1. reaction Co(acac)2* + H* → Co(acac)* + Hacac* on Co/Si-terminated CoSi2(110), Hacac: acetylacetone (enol), acac: acetylacetonate: RPBE//rev-vdW-DF2 (remark: a lower path, on which other bonds change too, may exist; only an estimate, as no saddle converged) activation barrier from the separately adsorbed reactants 1.92 eV
2. surface step TaF5* + Si* → TaF4* + SiF* on the Si-terminated TaSi2(10-12) surface carrying 11.8 preadsorbed Si per nm², in-plane cell area 1.53 nm²: rev-vdW-DF2 (remark: this method missed its lab check on clean surfaces' barriers; the surface itself rearranges; the barrier may be too low, as DFT didn't follow the whole path; DFT didn't follow the whole path) activation barrier from the separately adsorbed reactants 0.93 eV
3. the reaction Ta(CH3O)4N* + H* → Ta(CH3O)3N* + CH3OH* on N-terminated ε-TaN(10-11): r²SCAN+rVV10//rev-vdW-DF2 (remark: the same calculation in rev-vdW-DF2 missed its lab check; the saddle is only one stage's, and another may be higher; a lower path, on which other bonds change too, may exist; a much lower path may exist; DFT didn't follow the whole path) activation barrier from the separately adsorbed reactants 2.06 eV
4. RhH(PF3)2 + H → Rh(PF3)2 + H2 reaction with all species adsorbed on Al/Rh-terminated RhAl(110): r²SCAN+rVV10//rev-vdW-DF2 (remark: the same calculation in rev-vdW-DF2 missed its lab check; only an estimate, as no saddle converged) activation barrier from the separately adsorbed reactants 0.39 eV